Calculated properties

Within r2SCAN+D3(BJ), a sheet of TaWS3Se [Pm] (1 layer) is found to have an electronic density of states near the Fermi level (within about 0.2 eV) of 0.353 states/eV per atom.